Calculations on substitutional Pb on the Si site at the interstitial-type Frank partial dislocation in silicon (Fd-3m) (Burgers vector 1/3⟨111⟩, line along ⟨110⟩, fault plane (111), core structure: 5/7 ring, with every atom fourfold, one defect per 15.4 Å of line) with HSE06 on r2SCAN geometries (remark: the same calculation in r2SCAN missed its lab check) yield a defect–dislocation binding energy for q = 0, positive for attraction of 0.86 eV.

With r2SCAN+rVV10 + harmonic transition-state theory on rescaled rev-vdW-DF2 geometries and vibrations, we obtain for penetration of atomic oxygen into the silicon-terminated (111) surface of CoSi2 (2.0 O atoms per nm², from the lowest-energy adsorption site to the lowest-energy subsurface site at depth ≤ 2.58 Å) (remark: not checked against measurements; the thin clean slab is slightly more stable with its upper planes slid) a log₁₀[k(200 °C)/s⁻¹] of -10.8, a log₁₀[k(300 °C)/s⁻¹] of -6.7 and a log₁₀[k(400 °C)/s⁻¹] of -3.8.

With HSE06 on r2SCAN geometries, we obtain for an O atom (bonded to 3 Ga; 3.02 Å from the defect) at an O vacancy holding two H (charge +2; as one H on metal and a hydroxyl; the missing O was bonded to 3 Ga; nearest metals Ga at 1.8 Å, Ga at 1.8 Å, Ga at 2.6 Å, Ga at 3.1 Å and Ga at 3.5 Å) in amorphous form of Ga2O3 (remark: such values missed their lab check; a learned potential made the glass) an oxygen-17 quadrupolar coupling C_Q of 6.07 MHz.

With RPBE + a wind-force scattering model, we obtain for the exchange of a host Si atom with a neighboring Si vacancy in zirconium monosilicide (Cmcm) (jump distance 2.44 Å, fractional displacement (0, -0.16, -0.5)) (remark: the same calculation in r2SCAN missed its lab check; its sign is often wrong in transition metals) a wind effective valence times resistivity, K, with the current parallel to the atomic jump (negative sign for a wind force along the electron flow) of -95 μΩ·cm.

With r2SCAN molecular dynamics, we obtain for a PKA on the Mg sublattice of magnesium oxide (Fm-3m) (PKA bonded to 6 O, 184-atom supercell, 0 K, recoil along [-0.03 0.87 1], 41° from the direction to a bonded neighbor, impact parameter 0.2 Å relative to the Mg atom 3.0 Å ahead) (remark: this method missed its lab check in oxides; may depend on the cell's size, as an interstitial ended nearer an image of its vacancy; from the kinematics of one head-on collision with a free atom) a threshold H ion energy for any lasting displacement damage of 245 eV, a threshold He ion energy for any lasting displacement damage of 77.0 eV, a threshold B ion energy for any lasting displacement damage of 43.9 eV, a threshold F ion energy for any lasting displacement damage of 38.0 eV, a threshold Ar ion energy for any lasting displacement damage of 39.8 eV and a threshold As ion energy for any lasting displacement damage of 50.6 eV.

With HSE06 on r2SCAN+rVV10 geometries, we obtain for antipolar orthorhombic (Pbca) ZrO2 with Ce on 12.5% of the cation sites, with the dopants filling adjacent cation planes in turn, normal to the polar phase's a axis (supercell of Zr28Ce4O64, σ_ij = 0 for all components) (remark: not checked against measurements) a highest occupied electronic level measured from that of the polar Pca2_1 structure, with energies lined up at the anions of -0.09 eV and a ΔE_C relative to the polar Pca21 phase (aligned at the anions) of -0.03 eV.

Calculations on MoO2Cl2 adsorbed on a full inhibitor layer of butanethiol (bound by BuSH → C4H9S* + ½ H2; 5.7 per nm²) on bare Ru(0001) slab (surface cell area 1.57 nm²) with transition-state theory on rev-vdW-DF2//r2SCAN+rVV10 (remark: not checked against measurements; it binds more strongly between the inhibitors; rates may be too high at low temperature; with estimated vibrations) yield a lg(k_des/s⁻¹), molecular desorption, T = 250 °C of 12.3.

Calculations on the gas-phase bond fission of MoO2HCl yielding MoO2Cl + H with PBE0-D3(BJ)//ωB97X-D3(BJ) (remark: not checked against measurements) yield a bond dissociation energy (BDE) at 0 K of 2.86 eV.

Calculations on solid Ni(C4H10O2PS2)2 (C4H10O2PS2 has SMILES CCOP(=S)([S-])OCC) (molecular crystal, SG P21/c, 2 f.u./primitive cell) with PBE0-D4//rev-vdW-DF2 (remark: the same calculation in rev-vdW-DF2 missed its lab check on differences between like compounds) yield a static sublimation energy without vibrational contributions of 149.1 kJ mol⁻¹, a solid-to-gas enthalpy change at 298 K of 145.7 kJ mol⁻¹ and a D4 vdW part of the vibrationless sublimation energy of 160.5 kJ mol⁻¹.

With scalar-relativistic ωB97M-V, we obtain for a free pair of neutral rubidium and molybdenum atoms (lowest unrestricted SCF solution located) (remark: unlike r2SCAN's) a net number of unpaired spins at a separation of 1 Å of 1, a net number of unpaired spins at a separation of 1.2 Å of 1 and a net number of unpaired spins at a separation of 2 Å of 3.

With HISS, we obtain for Pd on Hf's site in monoclinic HfO2 (P21/c) (net spin 1 μB at charge -1 and 0 μB at charge -2, in a metastable form at charge -2) (remark: a lower electronic state was found; such barriers missed their lab check, and real ones can be far lower) a classical electron trapping barrier from configuration-coordinate potential energy curves, defect charge -1 before capture of 0.58 eV and a Marcus electron-capture barrier, q = -1 of 0.53 eV.

With LDA, we obtain for α-PbO2-type TiO2 with 2 Pb for Ti and 2 O vacancies in 8 formula units (lowest arrangement found, stress-free) (remark: the same calculation in r2SCAN+rVV10 missed its lab check; the rutile cell is probably only metastable; the rutile cell is partly reconstructed; the α-PbO2-type cell is probably only metastable; the α-PbO2-type cell is partly reconstructed; these methods wrongly put other TiO2 phases below rutile; the α-PbO2-type cell's phonons weren't tested) an E_rel (rutile reference) of -34.2 meV per formula unit.

With r2SCAN+rVV10//rev-vdW-DF2, we obtain for the reaction cod* + O* → cyclo[CCH2CH2CHCHCH2CH2CH]* + OH* on Rh(211) (cod: 1,5-cyclooctadiene) (remark: the same calculation in rev-vdW-DF2 missed its lab check; the slab's lower magnetic state isn't used) an activation barrier from reactants adsorbed at infinite separation of 1.17 eV.

With harmonic transition-state theory on rev-vdW-DF2, we obtain for the reaction (Cp)* → CHCHCHCHCH* on Si-terminated MnP-type RhSi(011) (axes b < a < c) (remark: this method missed its lab check on barriers) a log10(k_f/s⁻¹) at 200 °C of -6.0, a log10(k_f/s⁻¹) at 300 °C of -2.7, a log10(k_f/s⁻¹) at 400 °C of -0.4 and a log10 k_b(300 °C) in s⁻¹, backward reaction of 2.2.

With RPBE//r2SCAN+rVV10, we obtain for the reaction 1/2 O2(g) → O(surface) on Si0.5Ge0.5(100)-(2×1) precovered with 1 ML H (one per dimer atom), after adsorptive uptake of 1.6 O/nm² (1.23 nm² supercell) (remark: r2SCAN+rVV10 missed its lab check on metals; a rebuilt layer, which a real surface needn't reach; one random arrangement of the alloy) an integral reaction energy at this coverage, averaged from zero coverage of -3.03 eV and a coverage-averaged reaction energy, 0.8 nm⁻² → this coverage of -3.08 eV.

With r2SCAN-D4/SMD//B3LYP-D4, we obtain for Si cluster model SiH2F-SiH3 undergoing Si-Si oxidation by aqueous peroxyacetic acid (3 more waters included explicitly, 1 mol dm⁻³ etchant, oxidation proceeds stepwise) (remark: this method missed its lab check) an effective activation Gibbs energy at 25 °C (maximum rise above the lowest preceding minimum, reactants included) of 28.0 kJ mol⁻¹ and a base-10 logarithm of the per-bond Eyring rate in s⁻¹ at 25 °C and an etchant concentration of 1 mol L⁻¹ of 7.9.

Calculations on the gas-phase dissociative electron attachment e⁻ + SeH(OtBu) → SeH + OtBu⁻ with CCSD(T)//ωB97X-D3(BJ) (remark: not checked against measurements) yield a thermodynamic threshold energy at 0 K of 0.38 eV.

Calculations on the reaction CH2CCH* → CH2C* + CH* on Ni/Si-terminated NiSi(010) (axes b < a < c) with r2SCAN+rVV10//rev-vdW-DF2 (remark: not checked against measurements) yield a reaction energy relative to isolated adsorbed species, without coadsorbate interactions of 0.00 eV.

Calculations on gaseous ZrHF (name: fluorohydridozirconium) with B2GP-PLYP-D3(BJ)//ωB97X-D3(BJ) (remark: not checked against measurements) yield a vertical IE of 7.12 eV and an adiabatic IP of 7.02 eV.

With transition-state theory on optB88-vdW//r2SCAN+rVV10, we obtain for the reaction [C2H5O]* + Ru(tmm)(CO)3 → [C2H5O]Ru(tmm)(CO)2* + CO (Ru(tmm)(CO)3 = tricarbonyl(trimethylenemethane)ruthenium) at a full inhibitor layer of ethanol (bound by EtOH → C2H5O* + ½ H2; 5.9 per nm²), less one molecule per cell, on bare Mo(110) slab (supercell area 1.54 nm², p_gas = 10 Pa) (remark: not checked against measurements; a lower path may exist; from a constrained structure, not a true saddle; the reference layer relaxed to a lower form; the top may be a constrained point on the way into the layer; with estimated vibrations) a log10(r_net / s⁻¹) per site at 150 °C, competing reactions neglected of -8.5, a log10(r_net / s⁻¹) per site at 250 °C, competing reactions neglected of -7.3 and a log10(r_net / s⁻¹) per site at 350 °C, competing reactions neglected of -6.4.

With r2SCAN+rVV10//rev-vdW-DF2, we obtain for solid Zn(C10H18NO)2 (C10H18NO has SMILES CCC(CC)N=C(C)C=C(C)[O-]) (molecular crystal, SG P21/c, 4 f.u./primitive cell) (remark: the same calculation in rev-vdW-DF2 missed its lab check on differences between like compounds) a static sublimation energy without vibrational contributions of 144.0 kJ mol⁻¹ and a ΔH_subl at 298 K (est., static energy less 2RT) of 139.1 kJ mol⁻¹.

With HSE06 on r2SCAN geometries, we obtain for an O atom (bonded to 1 In, 1 Ga and 1 Zn; to 2 In, 1 Ga and 1 Zn without the defect; 2.40 Å from the defect) at an O vacancy holding one H (charge -1; as H on metal; the missing O was bonded to 1 In and 2 Zn; nearest metals Zn at 1.2 Å, In at 1.9 Å, Zn at 2.1 Å, Ga at 3.1 Å and Zn at 3.7 Å) in amorphous InGaZnO4 of low density (5.53 g/cm³) (remark: such values missed their lab check; a learned potential made the glass; metals trap two of the electrons, and in HSE06 such forms are almost never as stable as charge +1; includes a lasting rearrangement of the glass) an oxygen-17 quadrupolar coupling C_Q of 4.73 MHz.

With r²SCAN, we obtain for an O atom (bonded to 1 In, 1 Ga and 2 Zn; 2.91 Å from the defect) at an O vacancy (charge 0; the missing O was bonded to 1 Ga and 2 Zn; nearest metals Ga at 1.5 Å, Zn at 1.6 Å, Zn at 2.0 Å, Zn at 3.5 Å and Zn at 3.6 Å) in amorphous In-Ga-Zn oxide (In:Ga:Zn = 1:1:2) (remark: not checked against measurements; a learned potential made the glass; with the core hole its sign may differ) an O 1s binding energy shift in the initial-state approximation, relative to the O mean in the pristine film of -0.49 eV and an initial-state ΔBE(O 1s) vs. the same atom without the defect of 0.02 eV.

With r²SCAN, we obtain for wurtzite GaN with 50% Sc on the cation sublattice (biaxially strained (+2%) (0001) film, single Ga24Sc24N48 SQS, coherent polarization reversal through the layered hexagonal phase) a switched charge density along c divided by two (P_s) of 85.7 μC/cm².

With ωB97M-V without VV10//ωB97X-D3(BJ), we obtain for gaseous MgCp(SMe) (name: (cyclopentadienyl)(methanethiolato)magnesium) (remark: not checked against measurements) an electronic contribution to the mean static polarizability of 16.3 Å^3.

Calculations on the removal of one surface atom as H2O(g) on surface formed by adsorbing H atoms on bare bixbyite In2O3(111) at an areal density of 6.8 nm⁻² (1.78 nm² supercell) with HSE06//r2SCAN+rVV10 (remark: not checked against measurements; a rebuilt layer, which a real surface needn't reach; an upper bound; electrons probably enter the slab's conduction band, so it's sensitive to the cell and method; its electronic state is in doubt) yield a lowest-energy removal cost among the sites examined, any ligands taken off the surface of 0.96 eV.

Calculations on a rutile cell of 8 TiO2 formula units with 2 Ti replaced with Sc and 1 O atom removed (most stable configuration found, (001)-oriented film, +2% in-plane biaxial strain, Imm2 symmetry, axes of the ideal rutile cell (a ≤ b)) with PBEsol (remark: not checked against measurements) yield a lattice parameter a of 4.743 Å, a b-axis lattice constant of 4.743 Å, a lattice parameter c of 3.007 Å, a V/Z of 33.75 Å^3 and a maximum deviation of the cell angles from 90° of 3.8 °.

Calculations on Sr2PbGe2 (Cmmm) (r2SCAN-relaxed structure, a < c < b) with LAK + Boltzmann transport with a constant mean free path (remark: the same calculation in r2SCAN missed its lab check) yield an apparent carrier density 1/(e·abs(⟨R_H⟩)) at 295 K of 1.51 ×10²² cm⁻³ and a Hall mobility per nanometre of carrier mean free path (T = 295 K) of 1.77 cm²/(V s).

Calculations on a free-standing (011) film of 8 cation layers cut from polar orthorhombic (Pca21) Hf0.5Zr0.5O2 (polar axis c, Hf and Zr in alternate planes, with 1 × (Cl⁻ added on the positive face and H⁺ added on the negative face) per 37 Å² cell) with one-shot HSE06 on r2SCAN+rVV10 orbitals and geometries (remark: not checked against measurements; sensitive to the arrangement of H; the k-mesh can miss a band edge) yield an electron affinity from the bulk CBM at the positive polar surface of 3.75 eV and an E_ea relative to the bulk conduction-band edge (negatively polarised face) of 1.10 eV.

With r2SCAN ΔSCF, we obtain for a vacant oxygen site complexed with a hydrogen interstitial defect in alpha-alumina (R-3c) (charge -1, atom: Al with 1 H at 1.53 Å and 5 O at 1.87 to 2.01 Å, 1.5 Å from the defect) (remark: such values missed their lab check, which had only other elements) an Al 2p XPS chemical shift relative to the defect-free host of -1.21 eV, an Al 2p initial-state CLS vs. defect-free bulk of -0.92 eV and a final-state term of the Al 2p CLS (referenced to the defect-free bulk) of -0.29 eV.

With LAK on r2SCAN geometries, we obtain for an O atom (bonded to 2 In and 1 Zn; 2.67 Å from the defect) at interstitial H (charge -1; as H on metal; nearest metals In at 1.8 Å, Zn at 2.2 Å, Zn at 2.5 Å, Zn at 3.2 Å and In at 3.3 Å) in amorphous InGaZnO_x (In/Ga/Zn molar ratio 5/1/6) (remark: such values missed their lab check; a learned potential made the glass; usually not the lowest form at this charge) an oxygen-17 quadrupolar coupling C_Q of 4.08 MHz.

Calculations on an O atom (bonded to 3 In at 2.03 to 2.11 Å) in amorphous InGaZnO_x (In/Ga/Zn molar ratio 5/1/3) (defect-free, melt-quenched sample 4) with LAK on r2SCAN geometries (remark: such values missed their lab check; a learned potential made the glass) yield an oxygen-17 quadrupolar coupling C_Q of 5.43 MHz.